Calculated properties

[DFT-r2SCAN] CdZn3SeTe3 (Cm): CBM effective mass = 0.11 m0
[DFT-HSE06] cubic Li-Zr-Rh-Sn compound LiZrRhSn (F4̄3m), (110) facet, 4.5 Å thin film: EA = 2.58 eV
[r2SCAN+SOC] tetragonal lanthanum titanium antimonide (LaTiSb₂) (P4/nmm): density of states N(E) averaged over approximately EF ± 0.4 eV = 0.677 states/eV per atom
[BEEF-vdW] ZnBi2O4 (C2/m), (010) surface, 3.4 Å film (remark: doubtful: it includes the strain energy of another functional's geometry): surface energy = 0.40 J m-2
[DFT-PBEsol] monoclinic Y-Ni-Zn compound YNiZn₃ (P2₁/m): density of states N(E) averaged over approximately EF ± 0.2 eV = 0.641 states/eV per atom, Voigt–Reuss–Hill shear modulus = 28.36 GPa, Hill-averaged Young's modulus = 77.11 GPa, Hill-averaged Poisson ratio = 0.359, polycrystalline longitudinal sound velocity = 4.301 km/s, transverse elastic wave velocity in the polycrystal = 2.015 km/s
[r2SCAN-L] orthorhombic Sr₂Bi₂Cu₂S₄TeSe (Amm2) (remark: doubtful: it includes the strain energy of another functional's geometry): alloy formation enthalpy from the Cmcm parent compounds SrBiCuS₂Se and SrBiCuS₂Te = 4.843 meV per atom
[HSE12s] Zr2TiRh3 (Immm), neutral Rh interstitial, 36-atom cell: density of states N(E) averaged over approximately EF ± 0.4 eV = 0.431 states/eV per atom
[DFT-HSE06] hexagonal zirconium tungsten nitride (ZrWN₂) (P6̄m2): density of states N(E) averaged over approximately EF ± 0.4 eV = 0.295 states/eV per atom
[vdW-DF3-opt2] rock-salt ruthenium monohydride, (110) facet, 11.2 Å thin film (remark: doubtful: it includes the strain energy of another functional's geometry): surface energy = 2.62 J m-2
[DFT-HSE06] W-Al compound WAl, slab model of the (001) surface, ~12 Å slab cut parallel to {100} of the cubic parent structure, with Pt occupying the outermost Al sites: calculated band-gap energy = 0.00 eV
[MACE-MPA-0 (machine-learned potential)] Cs3RbHg2Sn2 (Pm), K substituting for Rb, 1 in 4: ΔE_sub = 0.00 eV
[DFT (LDA)] monoclinic Hf₂STe₃ (Pm), Te-site As (site 2 of 3), 1 out of 12 (remark: doubtful: it includes the strain energy of another functional's geometry): ΔE_sub = 0.77 eV
[DFT-r2SCAN] TiBi2 (Fddd), (100) surface, 7.2 Å film: vacuum work function = 4.28 eV
[DFT-r2SCAN] rhombohedral titanium tin nitride (Ti₂SnN) (R3m), (112̄0) facet, 4.6 Å thin film: vacuum work function = 3.44 eV
[r2SCAN+rVV10] Cd2Zn3STe4 (R3m), (11-20) surface, 8.6 Å film: surface energy = 0.29 J m-2
[DFT-PBEsol] monoclinic HfSi₂ (hafnium disilicide) (C2/c), Hf-site Zn, 1 out of 10: ΔE_sub = 3.89 eV
[PBEsol+SOC] tetragonal francium magnesium hydride (Fr₂MgH₄) (I4/mmm): calculated maximum bandgap in the neighbourhood of the Fermi energy = 2.478 eV, calculated occupied-unoccupied gap = 2.478 eV
[HISS] La2Ti2O7, (110) film, about 12 Å thick (on the ordered crystal's own axes), with Se for the outermost O: calculated band-gap energy = 4.35 eV
[rMGGAC] chalcopyrite silver aluminum selenide, Ag-site Bi, 1 out of 8 (remark: doubtful): calculated maximum bandgap in the neighbourhood of the Fermi energy = 1.079 eV; vs experiment: undoped AgAlSe2 (chalcopyrite, I-42d): band gap 2.55 eV
[DFT-HSE06] thortveitite (scandium disilicate), Sc-site Lu, 1 out of 6: calculated maximum bandgap in the neighbourhood of the Fermi energy = 6.459 eV, calculated occupied-unoccupied gap = 6.459 eV
[r2SCAN+D4] In₂Ga₄Te₅Se, nanosheet (remark: doubtful): ionization potential (IP) = 5.31 eV
[RS-DDH] SnPbTi2O6 (I4mm): median energy of optical transitions = 7.639 eV
[DFT-r2SCAN] orthorhombic Sr-Zn-Ga compound SrZnGa₂ (Cmcm), (001) facet, 10.1 Å thin film: mean NN distance = 2.751 Å, slab thickness between the outermost nuclei = 9.178 Å, smallest interatomic separation = 2.550 Å
[DFT-PBEsol] cubic yttrium iridium germanide (Y₄Ir₇Ge₆) (Im3̄m): bulk modulus = 175 GPa
[DFT-PBEsol] monoclinic SrWO₄ (strontium tungstate) (C2/c), Sr-site vanadium, 1 out of 4 (remark: doubtful: it relaxed to a cell whose proportions differ from the given one's by over 8%): total spin moment ms of the cell = 3 Bohr magnetons, largest on-site spin moment = 2.171 Bohr magnetons
[optB88-vdW] hexagonal Ta₂CN (P6̄m2), (112̄0) facet, 4.5 Å thin film: density of states N(E) averaged over approximately EF ± 0.2 eV = 0.756 states/eV per atom
[DFT-HSE06] Y5Au4Al (P4/mmm), (101) surface, 10.5 Å film: density of states N(E) averaged over approximately EF ± 0.2 eV = 0.574 states/eV per atom
[DFT-PBEsol] SrNiIn4 (Cmcm), (110) surface, 4.3 Å film: surface energy = 0.89 J m-2
[DFT-r2SCAN] monoclinic silver zinc indium selenide (AgZnInSe₃) (Cm), (010) facet, 6.2 Å thin film: EA = 4.19 eV
[TM] HgZn4S5 (I-4), neutral H interstitial, 30-atom cell: total spin moment ms of the cell = 0.926 Bohr magnetons, largest on-site spin moment = 0.212 Bohr magnetons
[DFT-r2SCAN] YZnGa5 (P4/mmm): density of states N(E) averaged over approximately EF ± 0.4 eV = 0.324 states/eV per atom
[r2SCANh] trigonal Ba₃NiSb₂O₉ (P3̄m1): calculated maximum bandgap in the neighbourhood of the Fermi energy = 1.863 eV, calculated occupied-unoccupied gap = 1.863 eV, largest on-site spin moment = 1.760 Bohr magnetons